Computed values

- InGaZnO4 (amorphous, low density, 5.24 g/cm³), Ga atom (bonded to 4 O; 3.39 Å from the defect) at interstitial H (charge -1; as H on metal; nearest metals Ga at 1.6 Å, Zn at 2.4 Å, Zn at 2.4 Å, Zn at 2.8 Å and In at 3.0 Å): HSE06 on r2SCAN geometries (remark: such values missed their lab check; a learned potential made the glass; usually not the lowest form at this charge) quadrupole coupling C_Q of ⁷¹Ga 9.1 MHz
- diamond cubic Si (space group Fd-3m), vacancy of Si next to interstitial H, charge 0, spin 1/2, about Cs symmetry: PBEsol on HSE06 geometries net spin on all the H atoms 0.04 electrons, net spin on all the Si atoms 0.96 electrons
- Mo (110), bare, reaction [O]* + Mo(CO)6 → [O]Mo(CO)5* + CO at a full inhibitor layer of CF3COOH (bound by CF3COOH → C2OF3* + O* + ½ H2; 3.9 per nm²), supercell area 1.54 nm², p_gas = 10 Pa: transition-state theory on r2SCAN+rVV10 (remark: not checked against measurements; with estimated vibrations) log10 of the prefactor of the reaction from the adsorbed state in s⁻¹ (250 °C) 9.0, log10 of the rate constant of the reaction from the adsorbed state in s⁻¹ (250 °C) -11.1
- •Si≡SiO2 dangling-bond center close to the interface between SiO2 and (110)-oriented Si0.75Ge0.25 biaxially strained to Si, 1.4 Å into the amorphous SiO2 from interface 1, total charge 0, reaction: Si-H + HF → Si-F + H2: RPBE + transition-state theory with a kT/h prefactor (remark: one path at one site in one model; the products have a lower arrangement; not checked against measurements) log10 of the zero-point-corrected reverse rate per second (at 125 °C) -9.8, log10 of the zero-point-corrected reverse rate per second (at 400 °C) -0.3
- gas-phase ligand exchange Ir(acac)(cod) + Si2H6 → IrH(cod) + CH3C(O)CHC(CH3)OSiH2SiH3, acac: acetylacetonate, cod: 1,5-cyclooctadiene: PW6B95-D3(BJ)//ωB97X-D3(BJ) (remark: not checked against measurements) transition-state enthalpy at 298 K (relative to the separated reactants, singlet path, step 1 of 2) 10.1 kJ/mol
- hydrogen-terminated Ge(001)-2×1 surface, reaction H(g) + H* → H2(g) (abstraction by a radical) at a surface Ge atom, 2.56 nm² surface cell: r2SCAN+rVV10 (remark: not checked against measurements) reaction energy (from the separated reactants to the separated products) -1.49 eV, reaction energy (from the separated reactants to the adsorbed products, before desorption) -1.51 eV, desorption energy of the gaseous product 0.02 eV
- 3C-CSi, Sr on the Si site (SrSi), q = +2, 2S = 2, no scattering by free electrons or holes: PBEsol (partly with r2SCAN force constants) + T-matrix and Boltzmann transport (remark: the same calculation in r2SCAN missed its lab check on dopants that give free carriers; the defect's scattering is probably a little low; leaves out scattering by the defect's spin or reorientation; may not be converged in the phonon mesh; rough, as it's largely extrapolated to long waves; from a small supercell, whose images affect the defect strongly) lattice thermal conductivity at 300 K (1e21 defects/cm³) 27.2 W/(m K)
- gas-phase dissociation BF3(NCMe)⁺ (in loosely held pieces) → BF2(NCMe) + F⁺, NCMe: acetonitrile: ωB97M-V//ωB97X-D3(BJ) (remark: not checked against measurements) dissociation energy at 0 K 11.41 eV
- MoSi2 (space group I4/mmm), solute Au atoms, element-rich limits at μ_i = μ_i(pure element) or where a vacancy formation energy reaches zero, other compounds neglected: PBEsol on r2SCAN geometries (remark: not checked against measurements; may not be converged with the cell's size; this route is in doubt) equilibrium activation energy of diffusion as an interstitial, from its most stable site (Mo-rich) 5.38 eV, equilibrium activation energy of diffusion as an interstitial, from its most stable site (Si-rich) 5.19 eV
- TS of the ligand exchange MoBr4(g) + AlH3(g) → MoHBr3(g) + AlH2Br(g), on the triplet potential energy surface: ωB97X-D3(BJ) Al-Br distance (forming bond) 2.48 Å, Al-Br Mayer bond order (forming bond) 0.56
- transition state 1 of the aqueous Si(OH)3-N(SiH3)2 + H3PO4 reaction (Si-N cleavage, silicon nitride cluster model), 3 further explicit waters, etchant at 1 mol/L, associative path; at this point: Si-O forms: ωB97M-V/SMD//B3LYP-D4 Si-N Wiberg bond order (bond to the leaving group) 0.51, intrinsic atomic orbital charge on the central Si 1.86 e, intrinsic atomic orbital charge on the leaving N -1.09 e, Si-O Wiberg bond order (forming bond) 0.18
- bare TiN(100), ordered monolayer of the carboxylic acid C3H6O2 (R-COOH → RCOO* + ½ H2, R = ethyl), 4.48 molecules per nm², 2 per cell: optB88-vdW on rev-vdW-DF2 geometries (remark: not checked against measurements) reaction energy per molecule (from the uncoated surface and the gas, negative if favourable) -2.63 eV